{"formula": "zincite (zinc oxide)", "case": "argon interstitial defect", "xc": "r²SCAN", "distance from the Ar atom to its nearest neighbour, Zn (charge 0) [Å]": 2.25}